Within PBEsol+D3(BJ), In (Pm-3n) is found to have a density of states N(E) averaged over approximately EF ± 0.2 eV of 0.440 states/eV per atom.

Within HSE, Al4V3 (Immm) is found to have an E_form of -0.16 eV/atom.

ScAlN2 (R3m) (+3% biaxial strain in the (0001) plane) was studied in r²SCAN, where its lattice parameter a equals 3.356 Å, its lattice constant c equals 15.98 Å, its ρ equals 3.194 g/cm3, its average distance from each atom to its closest neighbor equals 1.966 Å, its distance from nitrogen to the closest atom in its first coordination shell equals 1.887 Å and its d_max from N to its first coordination shell equals 2.136 Å.

2H-WSe2 (P63/mmc) (+4.5% shear strain between [1-100] and [11-20]) was studied in GFN1-xTB (tight binding), where its lowest zone-center optical phonon frequency (negative if imaginary) equals 21.86 cm^-1.